Simulation summary

rev-vdW-DF2 run on Al(N(CH3)2)(dmap) adsorbed on Al/Cu-terminated η2-CuAl(001) (axes b < c < a), dmap: 1-dimethylamino-2-propoxide finished: shortest aluminum-aluminum bond from adsorbate to surface = 2.48 Å, closest O(ads)–Al(surf) contact = 1.93 Å, closest N(ads)–Al(surf) contact = 2.09 Å, C–C bond length in the adsorbate = 1.52 Å, Al-O bond length of the adsorbed species = 1.86 Å, C-O bond length of the adsorbed species = 1.45 Å
rev-vdW-DF2 run on Al(CH3CH(CH2)CH3)2(EtCp) adsorbed on Al-terminated Ni2Al3(10-11) (remark: an adsorbate's ring lies on the surface, and has nearly left its metal) finished: shortest aluminum-aluminum bond from adsorbate to surface = 2.69 Å, closest C(ads)–Al(surf) contact = 2.07 Å, longest Al–C bond in the adsorbed species = 2.35 Å, maximum C-C bond length within the adsorbate = 1.57 Å
rev-vdW-DF2 run on AlCl₃ on Al/Sc-terminated Al₃Sc(111) with preadsorbed Cp (3.0 nm⁻²), surface cell area 2.03 nm² (remark: the surface itself rearranges; may include a further rebuilding of the surface) finished: shortest aluminum-aluminum bond from adsorbate to surface = 2.79 Å, closest Al(ads)–Sc(surf) contact = 3.02 Å, closest Cl(ads)–Sc(surf) contact = 2.63 Å, longest Al–Cl bond in the adsorbed species = 2.28 Å
rev-vdW-DF2 run on Al(N(CH3)2)3 adsorbed on Al-terminated RuAl(100) precovered with 1.9 acac per nm², 1.61 nm² cell, acac: acetylacetonate finished: shortest aluminum-aluminum bond from adsorbate to surface = 2.56 Å, closest Al(ads)–Ru(surf) contact = 2.63 Å, closest N(ads)–Al(surf) contact = 2.04 Å, longest Al–N bond in the adsorbed species = 1.98 Å, longest C–N bond in the adsorbed species = 1.49 Å
rev-vdW-DF2 run on adsorbed AlH(CH₃) on the Al-terminated (110) surface of Al₃Ti at a preadsorbed Al coverage of 17.1 atoms nm⁻², surface cell area 1.4 nm² finished: shortest aluminum-aluminum bond from adsorbate to surface = 2.77 Å, closest H(ads)–Al(surf) contact = 1.79 Å, Al-C bond length of the adsorbed species = 1.98 Å, C-H bond length of the adsorbed species = 1.10 Å, Al-H bond length of the adsorbed species = 1.74 Å
rev-vdW-DF2 run on adsorbed AlH₂F on Al-terminated NiAl(100) finished: shortest aluminum-aluminum bond from adsorbate to surface = 2.75 Å, closest H(ads)–Al(surf) contact = 1.70 Å, Al-F bond length of the adsorbed species = 1.67 Å, Al-H bond length of the adsorbed species = 1.81 Å
rev-vdW-DF2 run on AlH(CH₃) adsorbed on I-precovered (5.7 nm⁻²) Al-terminated Al₃Ta(110), surface cell area 1.4 nm² (remark: the layer rearranges into a higher form than its reference, and a lower one may exist; an adsorbed state may be short-lived) finished: shortest aluminum-aluminum bond from adsorbate to surface = 2.74 Å, closest Al(ads)–Ta(surf) contact = 2.90 Å, closest H(ads)–Ta(surf) contact = 1.85 Å, closest H(ads)–Al(surf) contact = 1.99 Å, Al-C bond length of the adsorbed species = 1.99 Å, longest C–H bond in the adsorbed species = 1.11 Å